Computed values

Calculations on an O atom (bonded to 3 In and 1 Ga; 3.40 Å from the defect) at an O vacancy (charge 0; the missing O was bonded to 1 In, 1 Ga and 1 Zn; nearest metals In at 1.8 Å, Zn at 1.9 Å, Ga at 2.3 Å, In at 2.9 Å and In at 3.5 Å) in InGaZnO4 with an amorphous structure with r2SCAN (remark: such values missed their lab check; a learned potential made the glass) yield a C_Q (e²qQ/h) of ¹⁷O of 3.30 MHz and a quadrupolar asymmetry parameter η_Q of 0.62.